DFT results

With PBEsol, we obtain for the band of the bend of CH bonded to two C and Hf (mixed with the C-C stretch of CH bonded to two C and Hf; the 3rd highest in wavenumber of 6 such; 2 modes per cell) at the reacting site after the step O-H* + O-Hf(C5H5)(NMe2)2* → (O)2Hf(C5H5)(NMe2)* + HNMe2 (earlier: HfCp(NMe2)3 binds at O-H and loses NMe2 as HNMe2) on a-SiO<sub>2</sub> (4.1 OH/nm²) (1.5 nm² cell) (remark: such values missed their lab check in r2SCAN+rVV10; one small patch, and a learned potential made the glass; the product may have lower forms) a harmonic vibrational frequency (intensity-weighted average) of 1056 cm-1.
Calculations on substitutional Te adjacent to an interstitial O atom in Si (charge +1, Cs symmetry, local vibrational mode: the highest of 2, an asymmetric Si-O-Si stretch) with PBEsol at r2SCAN's lattice yield a harmonic frequency calculated in the 64-atom host supercell with one k-point of 1065 cm-1.